At the PBEsol level, CuAgCo2 (010) (Cm) (3.9 Å film) shows a net magnetization of 0.9 μB/atom. At the r2SCAN level, Au4Mn (110) (I4/m) (13.7 Å film) shows a net magnetization of 0.9 μB/atom. According to RPBE, RuMn2Ge (Ama2) (remark: doubtful) has a net magnetization of 0.5 μB/atom. According to PBE, the (001) surface of ramsdellite MnO2 (Pnma) (9.2 Å film) (remark: not the ground state) has a net magnetization of 1.0 μB/atom. At the r2SCAN level, NiFe2Ru (110) (P4/mmm) (4.2 Å film) (remark: doubtful: the cells may differ in a second way, such as a distortion that only some of them made, so their differences needn't come from the stated change) shows a net magnetization of 2.0 μB/atom. At the LDA level, L12 Fe3Ge (111) (6.3 Å film) shows a net magnetization of 1.7 μB/atom. At the PBEsol level, Pr2O2Se (11-20) (P-3m1) (3.9 Å film) shows a net magnetization of 0.8 μB/atom. According to r2SCAN, hcp Co (10-10) (P63/mmc) (12.8 Å film) has a net magnetization of 1.8 μB/atom. At the rev-vdW-DF2 level, a sheet of FeOCl (Pmmn) (2 layers) (remark: not the ground state) shows a net magnetization of 1.3 μB/atom. According to PBE, a (110)-cut slab of Ni (about 7 Å thick) has a net magnetization of 0.7 μB/atom. According to PBE, AlMn3C (Pm-3m) has a net magnetization of 0.8 μB/atom. Measurements on it find a saturation moment per atom of 0.75 μB (cubic perovskite). According to PBEsol, Heusler SnRh2Mn (Fm-3m) has a net magnetization of 1.2 μB/atom. In the lab, it shows a saturation moment per atom of 0.775 μB (L21, spontaneous magnetisation at 4.2 or 5 K). According to PBE, AgAuNi2 (C2/m) has a net magnetization of 0.2 μB/atom. At the optB88-vdW level, Ni3Ir (11-20) (R-3m) (7.8 Å film) shows a net magnetization of 0.6 μB/atom. At the PW91 level, NiCo2Ir (110) (Pmmm) (6.3 Å film) (remark: not the ground state) shows a net magnetization of 1.2 μB/atom. According to PBEsol, AlZnMn2 (110) (P4/mmm) (5.7 Å film) has a net magnetization of 1.4 μB/atom.